According to hybrid DFT (HSE06), the (10-10) surface of SrLa2Cu6 [P6/mmm] (6.4 Å film) (remark: doubtful: it includes the strain energy of another functional's geometry) has a surface energy of 1.06 J/m^2. At the DFT-LDA level, the AgInGeO$_{4}$ (100) surface [I$\bar{4}$, no. 82] (13.5 Å slab) (remark: doubtful: it includes the strain energy of another functional's geometry) shows a surface energy of 0.89 J/m^2. At the SevenNet-l3i5 (machine-learned potential) level, the Sr$_{2}$PdIn$_{2}$Sn$_{4}$ (101) surface [I4/mmm, no. 139] (17.0 Å slab) shows a surface energy of 0.46 J/m^2. At the DFT (PBEsol) level, the AlB2-type yttrium disilicide (10$\bar{1}$1) surface (15.7 Å slab) shows a surface energy of 0.76 J/m^2. At the EAM (force field) level, the Co$_{4}$PtNi$_{3}$ (11$\bar{2}$0) surface [R3m, no. 160] (5.1 Å slab) shows a surface energy of 2.27 J/m^2. At the DFT (r2SCAN) level, the GaAlAsSb (11$\bar{2}$0) surface [R3m, no. 160] (6.3 Å slab) shows a surface energy of 0.66 J/m^2. At the GAM level, the (100) surface of CaCuAl [Pnma] (7.0 Å film) (remark: doubtful: it includes the strain energy of another functional's geometry) shows a surface energy of 1.07 J/m^2. According to DFT (PBEsol), the Cd$_{5}$S$_{3}$Se$_{2}$ (010) surface [Cm, no. 8] (4.2 Å slab) has a surface energy of 0.32 J/m^2. According to DFT (r2SCAN), the CrMoAs$_{2}$ (110) surface [Pmc2$_{1}$, no. 26] (11.6 Å slab) (remark: doubtful: it includes the strain energy of another functional's geometry) has a surface energy of 0.80 J/m^2. According to hybrid DFT (HSE06), the (010) surface of Cs2AgCl7 [I4/mmm] (15.1 Å film) has a surface energy of 0.08 J/m^2. At the optPBE-vdW level, the (101) surface of CaCu8As4 [I4/m] (10.7 Å film) (remark: doubtful: it includes the strain energy of another functional's geometry) shows a surface energy of 0.92 J/m^2. At the hybrid DFT (HSE06) level, the Y$_{5}$RuCu$_{4}$ (110) surface [P4/mmm, no. 123] (4.8 Å slab) (remark: doubtful: it includes the strain energy of another functional's geometry) shows a surface energy of 1.13 J/m^2. According to hybrid DFT (HSE06), the Ti$_{6}$Ga$_{2}$C (111) surface [Fm$\bar{3}$m, no. 225] (4.7 Å slab) (remark: doubtful: it includes the strain energy of another functional's geometry) has a surface energy of 1.80 J/m^2. According to DFT (PBEsol), the MgCd$_{3}$ZnTe$_{5}$ (11$\bar{2}$0) surface [R3m, no. 160] (4.5 Å slab) has a surface energy of 0.25 J/m^2. At the hybrid DFT (HSE06) level, the AgCdGaTe$_{3}$ (010) surface [Cm, no. 8] (4.4 Å slab) shows a surface energy of 0.17 J/m^2. At the PET-OMat-S (machine-learned potential) level, the (10-10) surface of Ca3Pt2In3 [P-62m] (6.4 Å film) shows a surface energy of 0.72 J/m^2. According to SevenNet-l3i5 (machine-learned potential), the (100) surface of tetragonal CrB [I41/amd] (5.8 Å film) has a surface energy of 3.80 J/m^2. According to DFT (r2SCAN), the Sc$_{5}$GaTe$_{4}$ (110) surface [I4/m, no. 87] (12.9 Å slab) has a surface energy of 0.55 J/m^2. At the r²SCAN+rVV10 level, the HfTi$_{4}$C$_{5}$ (110) surface [I4/mmm, no. 139] (4.4 Å slab) shows a surface energy of 2.11 J/m^2. At the DFT (PBEsol) level, the TaRh (001) surface [P4/nmm, no. 129] (11.9 Å slab) shows a surface energy of 3.14 J/m^2. At the DFT (r2SCAN) level, the RuRh$_{4}$Al$_{5}$ (101) surface [P4/mmm, no. 123] (5.8 Å slab) shows a surface energy of 2.83 J/m^2. According to MACE-MPA-0 (machine-learned potential), the Pt$_{4}$PdZn$_{5}$ (110) surface [P4/mmm, no. 123] (4.0 Å slab) has a surface energy of 1.41 J/m^2. At the PET-MAD-S 1.6 (machine-learned potential) level, the Sc$_{5}$GeTe$_{4}$ (100) surface [I4/m, no. 87] (9.1 Å slab) shows a surface energy of 0.82 J/m^2. At the hybrid DFT (HSE06) level, the LaNiBi (110) surface [F$\bar{4}$3m, no. 216] (11.7 Å slab) (remark: doubtful: it includes the strain energy of another functional's geometry) shows a surface energy of 0.95 J/m^2. At the DFT (r2SCAN) level, the Y$_{2}$CuAl$_{3}$ (010) surface [Cm, no. 8] (4.4 Å slab) shows a surface energy of 1.40 J/m^2. At the DFT (r2SCAN) level, the (100) surface of Ca2MgSe3 [Immm] (6.1 Å film) shows a surface energy of 0.97 J/m^2. At the MEAM (force field) level, the (010) surface of Pt7Cu4 [P-1] (9.2 Å film) shows a surface energy of 1.93 J/m^2. At the HSEsol+SOC level, the LaYRuCu (110) surface [F$\bar{4}$3m, no. 216] (9.8 Å slab) (remark: doubtful: it includes the strain energy of another functional's geometry) shows a surface energy of 1.05 J/m^2. At the r²SCAN+SOC level, the Pd$_{8}$AuIn$_{2}$ (001) surface [C2/m, no. 12] (18.1 Å slab) (remark: doubtful: it includes the strain energy of another functional's geometry) shows a surface energy of 1.49 J/m^2. At the r²SCAN+rVV10 level, the NiAu$_{5}$Cu$_{6}$ (010) surface [Cmmm, no. 65] (5.8 Å slab) (remark: doubtful: it includes the strain energy of another functional's geometry) shows a surface energy of 1.59 J/m^2. According to DFT (r2SCAN), the Nb$_{2}$CuZn$_{3}$ (10$\bar{1}$0) surface [P6$_{3}$/mmc, no. 194] (13.0 Å slab) has a surface energy of 1.94 J/m^2. According to DFT (PBEsol), the YCu$_{4}$ (001) surface [I4/mmm, no. 139] (4.4 Å slab) has a surface energy of 1.27 J/m^2.